DFT results

crystal, symmetry, case, method, result
K4BaU3O12, Im-3m, "V substituting for U, 1 in 6", GGA-PBEsol, lattice parameter a 8.700 Å; average distance from the impurity site to the 2 nearest atoms 1.767 Å; change in average atomic volume -2.861 %
NdO₂, C2/m, -, GGA-PBEsol, shortest interatomic distance d_min 1.472 Å
YPd2Zn4, P42/mnm, "(100) surface, 7.3 Å film", r²SCAN, E_vac − EF 4.1 eV
TiMnRhSn, F-43m, -, HSE, theoretical largest Eg near the Fermi energy 0.783 eV; theoretical energy separation between the highest filled and lowest empty states 0.783 eV